First-principles data

BeCu2GeS4 (#82), under biaxial strain of -1.5% in the (001) plane; GW (G₀W₀@r2SCAN); calculated band gap 2.13 eV
Mn3STe2 (#156); HSE06 (remark: doubtful); calculated band gap 0.91 eV
MgSiCl6 (#148); r2SCAN; calculated smallest direct gap 3.685 eV
Fr2ZnCdAs2 (P-6m2), +0.5% biaxial strain in the (0001) plane; PBEsol; elastic strain energy 0.438 meV/atom; mean in-plane stress (negative in compression) 0.446 GPa
Y3Co7Cu2 (#166), using the Y3Co7Pt2 cell parameters; HSE06; calculated band gap 0.00 eV
IrCoGa2 (#123); PBEsol+DMFT; maximum long-time d-shell magnetic moment in the paramagnetic phase 0.272 μB; largest instantaneous d-shell magnetic moment 1.388 μB; quasiparticle mass enhancement 1.478
Ca2GeP2 (Cmc21); r2SCAN; enthalpy of formation -0.93 eV atom⁻¹
BeSc2SiN4 (#121), using the BeAl2SiN4 cell parameters; r2SCAN; effective mass of electrons 0.44 m_0
CdBe3S3Te (#160); N12; effective mass of electrons 0.39 m_0
Rh5Ni (P-3m1); PBEsol+SOC; density of states N(E) averaged over approximately EF ± 0.2 eV 1.431 states/eV per atom; largest single-site spin moment (m_max) 0.465 μB; largest orbital moment magnitude on any atom 0.050 μB
tetragonal InTe (I4/mcm), +2.4% uniaxial strain along [001]; r2SCAN; average lateral strain -0.626 %
BePbN2 (#122), using the BeGeN2 cell parameters; r2SCAN; isotropic shear modulus μ (Hill approximation) 86.41 GPa; VRH-averaged elastic modulus E 240.6 GPa; elastic constant C11 447.9 GPa; elastic constant C12 365.8 GPa; elastic constant C13 326.2 GPa
MgAg2SiTe4 (#121), -1.5% [110] uniaxial strain, lateral dimensions fixed; PBEsol; hole conductivity effective mass (directional harmonic mean) 0.206 m_0; elastic strain energy 1.523 meV/atom; uniaxial stress (tension positive) -1.062 GPa
Be3HgS4 (P-43m); LDA; effective mass of electrons 0.21 m_0
Zn2In2N2SO (Pm); MS1; cell volume per atom 15.9 Å3/atom
Mg2KAlTe4 (I-42m); SevenNet-0 (machine-learned potential) (remark: doubtful: it relaxed to a cell whose proportions differ from the given one's by over 8%; without LO-TO splitting); highest optical phonon frequency at Γ 290 1/cm
Cu5Co2Ni5 (#12); PET-OMat-S (machine-learned potential); cell volume per atom 11.2 Å3/atom
KAlSe2 (#140); PBEsol+D3(BJ); effective mass of electrons 0.37 m_0
Ti2FeAuCo2Al2 (#115), under biaxial strain of +1.5% in the (001) plane; PBEsol; lattice constant a 4.070 Å; c-axis length 6.346 Å; density ρ 8.219 g cm⁻³; mean NN distance 2.532 Å; shortest center-to-vertex distance in the Al coordination polyhedron 2.531 Å; longest Al bond length in the first coordination shell 2.926 Å
BaSrPb4O6 (#38); r2SCAN; cell volume per atom 21.2 Å3/atom
Na2HgSiSSe3 (#8), using the Ag2HgSiSSe3 cell parameters; r2SCAN; median energy of optical transitions 5.484 eV
ZnInPTe (#160); r2SCAN; θD from elastic constants 261.7 K
Gd2Au2In (#127); HSEsol; cell volume per atom 23.5 Å3/atom
BaGa2O4 (Pnma); PBEsol; hole conductivity effective mass (directional harmonic mean) 1.044 m_0